Computed values

HSE06 gives a vacancy of O next to interstitial H in monoclinic HfO2 in P21/c (charge -2, spin 1/2, on the O site with 4 Hf at a mean 2.20 Å, about C1 symmetry, nucleus: Hf with 6 O at 2.09 to 2.27 Å, with the most spin) (remark: hardly checked against measurements for such a metal; the orbital term is left out, and may be large; the isotropic part lacks core polarization) a ¹⁷⁷Hf Fermi contact hyperfine interaction of -19.3 MHz and an axial part (A∥ − A_iso)/2 of the ¹⁷⁷Hf hyperfine tensor of -5.61 MHz.
r2SCAN on HSE06 geometries predicts that a Ti substitutional on Hf (TiHf) in hafnium zirconate in Pc, No. 7 (polar orthorhombic phase, Hf and Zr in alternate (001) planes, charge +1, spin 1/2, about C1 symmetry, nucleus: Hf with 7 O at 2.09 to 2.24 Å, 2.13 Å from the atom with the most spin) (remark: hardly checked against measurements for such a metal; a lower, rearranged state exists; the isotropic part lacks core polarization) has a ¹⁷⁷Hf Fermi contact hyperfine interaction of -17.1 MHz and an axial part (A∥ − A_iso)/2 of the ¹⁷⁷Hf hyperfine tensor of -0.44 MHz.